In2Ga5P7 in R3m, #160, +4.5% uniaxial strain along [0001], other dimensions held by GGA-PBEsol -> CBM effective mass 0.06 m0
KGdSeS in P2/m, #10 by LDA+U+SOC -> CBM effective mass 0.48 m0
ZnNbVO6 in Cm, +1% uniaxial strain along [100] by GGA-PBEsol -> CBM effective mass 2.30 m0
Ag2GeS3 in Cmc21, +2.4% biaxial strain in the (100) plane by GGA-PBEsol (remark: doubtful: the gap is so narrow that the bands may be inverted) -> CBM effective mass 0.10 m0
CsSnH in P21/m, #11 by BEEF-vdW -> CBM effective mass 0.17 m0
C6H14N4O6 in P21/c, #14, +3% biaxial strain in the (100) plane by r2SCAN+D3(BJ) (remark: doubtful) -> CBM effective mass 7.24 m0
ordered Sn0.2Ge0.8S0.6Te0.4 in R3m, #160, +2.4% biaxial strain in the (0001) plane, other dimensions held by TPSS -> CBM effective mass 0.29 m0
beta-plumbous oxide in Pbcm, #57, at 2 GPa by DFT-LDA -> CBM effective mass 0.28 m0